Simulation summary

Within r²SCAN+rVV10, the reaction (O)2GaMe* + H2O → (O)2Ga(OH)* + CH4 (co-reactant's ligand exchange; following O-H* + GaMe3 → O-GaMe2* + CH4 and then O-H* + O-GaMe2* → (O)2GaMe* + CH4; the grafted Ga is bonded to two O of the surface) on SiO2 (amorphous, OH coverage 4.1 nm⁻²) (1.45 nm² cell) (remark: one patch of a glass that a learned potential made) is found to have a highest occupied level of the slab relative to the vacuum level after the reaction and removal of any gaseous product of -8.06 eV, a slab LUMO energy relative to vacuum after the reaction step (any gaseous product removed) of -2.20 eV and a post-step minus pre-step surface dipole moment per cell (outward positive, any released gas excluded) of -0.32 e Å. A C atom (bonded to 3 H and N; one of 2 alike) of intact adsorbed HNMe2 on bare (-111) surface of monoclinic HfO2 (coverage 0.76 per nm²) was studied in r²SCAN ΔSCF on r²SCAN+rVV10 geometries (remark: its lab check passed, but had no case like this), where its E_B(C 1s) (adsorbate-free surface E_vac = 0, calibrated to one experimental line) equals 291.32 eV. Interstitial Au in gallium(III) nitride (GaN) (charge +2, spin 1/2, about Cs symmetry, nucleus: Ga with 4 N at 1.95 to 1.98 Å, 2.75 Å from the atom with the most spin) was studied in r²SCAN on HSE06 geometries (remark: the sign means little, as η is near 1), where its e²qQ/h for ⁶⁹Ga equals 8.67 MHz. Ni-site La in amorphous Ni50Zr50 (mean over sites) was studied in PBEsol on r²SCAN geometries (remark: not checked against measurements; a learned potential made the glass; only 1 site gave a value; sites were chosen for an easy hop of the host's atom), where its energy barrier for hopping into an adjacent Ni vacancy equals 0.15 eV. the reaction HCHO* → HCO* + H* on Ru(0001) precovered with 1.9 (EtCp) per nm² (1.59 nm² cell) was studied in harmonic transition-state theory on RPBE//rev-vdW-DF2, where its log10(k_f/s⁻¹) at 200 °C equals 12.6, its log10(k_f/s⁻¹) at 300 °C equals 12.7 and its log10(k_f/s⁻¹) at 400 °C equals 12.8. Within DFT (r2SCAN), an O atom (bonded to 2 In and 2 Ga; 2.48 Å from the defect) at an O vacancy holding one H (charge -1; as H on metal; the missing O was bonded to 1 In and 2 Ga; nearest metals Ga at 1.5 Å, In at 1.6 Å, Ga at 2.3 Å, Ga at 3.3 Å and In at 3.4 Å) in amorphous In-Ga oxide (In:Ga = 1:2) (remark: not checked against measurements; a learned potential made the glass; metals trap two of the electrons, and in HSE06 such forms are almost never as stable as charge +1; without the cell's charged background, about 0.2 eV higher per unit of positive charge; with the core hole its sign may differ) is found to have an initial-state contribution to the O 1s binding energy shift from the average over O atoms in the defect-free film of -0.36 eV and an O 1s binding energy shift without final-state effects, relative to the same atom in the absence of the defect of -0.19 eV. Within DFT (PBEsol), the band of the bend of SiH bonded to Ge and two Si (mixed with the bend of SiH bonded to three Si; 2 modes per cell) beside the reacting site before the step SiH2Cl2(g) → SiH2Cl* + Cl* (at two bonded surface atoms (bare Si and bare Ge)) on otherwise H-passivated (110) surface of Si (1.3 nm² cell) (remark: not checked against measurements; rough, from few k-points) is found to have a total in-plane IR intensity per cell (both components added) of 440 km/mol. The reaction H(g) + F* → HF(g) (abstraction by a radical) at a surface Si atom at a step's edge on otherwise hydrogen-covered (000-1) face of 4H-SiC with bilayer steps (a neighbouring Si bears H, 2.62 nm² cell) was studied in ωB97M-V//r²SCAN+rVV10 (remark: not checked against measurements), where its ΔE_ads before reaction (negative if bound) equals 0.03 eV, its pre-desorption reaction energy, from separated reactants to adsorbed products equals 0.55 eV and its product desorption energy equals 0.34 eV. F incorporated on the O sublattice neighboring Ga incorporated on the Al sublattice in theta-aluminum oxide (in its lowest form at each charge) was studied in hybrid DFT (HSE06) (remark: not checked against measurements), where its relaxation volume in charge state -1 with the Fermi level at the valence band maximum equals 7.4 Å³, its relaxation volume in charge state -1 with the Fermi level at the conduction band minimum equals 0.1 Å³, its change in formation energy per unit tensile biaxial strain in the (001) plane for charge state -1 with the Fermi level at the valence band maximum equals -136 meV/% and its strain coefficient of the formation energy for uniaxial stress along [100], tension positive, charge state q = -1, E_F = VBM equals -35 meV/%. Within r²SCAN+rVV10, the Ru(EtCp)2 + clean Mo(110) adsorption system (coverage 0.89 per nm², intact) (remark: partly dissociated, with a bond stretched by over 18%) is found to have an adsorbate net charge from Bader analysis of -1.52 e. the reaction Rh(MeCp)(chd)* → Rh(chd)* + (MeCp)* on Rh(100) (chd: 1,3-cyclohexadiene) was studied in rev-vdW-DF2 (remark: this method missed its lab check; an adsorbed state has a lower form, perhaps behind a barrier; the path may rise further; only an estimate, as no saddle converged), where its activation energy (E_a) relative to the adsorbed reactant state equals 0.20 eV. Within harmonic transition-state theory on r²SCAN+rVV10//rev-vdW-DF2, the elementary step Ir(MeNC(Me)NMe)(CO)2* → Ir(CH3NC(CH3)NCH2)(CO)2* + H* on an O-precovered (7.4 nm⁻²) Ir(111) slab (1.61 nm² cell, Me-amd: N,N'-dimethylacetamidinate) (remark: the same calculation in rev-vdW-DF2 missed its lab check on clean surfaces' barriers; may be too fast, as any rise to the separated fragments isn't counted) is found to have a log10(k_f/s⁻¹) at 200 °C of 7.7, a log10(k_f/s⁻¹) at 300 °C of 8.9, a log10(k_f/s⁻¹) at 400 °C of 9.8 and a log10(s_r) at 300 °C, with s_r the reactive sticking coefficient without blocking by the layer of 0.0. Ca_Al at the ISF on the (111) plane in aluminum nitride (AlN) [F-43m] (charge -1) was studied in PBEsol on rescaled r²SCAN geometries (VASP) (remark: not checked against measurements; uncertain by about 0.02 eV from the potential step across the fault), where its dopant segregation energy at the site closest to the fault plane, taken from the side of the polar fault with the lower dopant energy, negative values meaning segregation is favored equals 0.194 eV and its minimum segregation energy over sites near the planar fault, for the side of the polar fault on which the defect has the lower energy, negative if bound to the fault equals -0.071 eV. an O vacancy with added NH near the interface of amorphous Al2O3 on single-layer MoS2 (1.5 Å into the amorphous Al2O3 from interface 1) was studied in HSE06+D3(BJ) (remark: one site in one model; this method missed its lab check), where its Fermi-contact term A_iso for N-14, atom of highest spin density, q = +1 equals 25.8 MHz.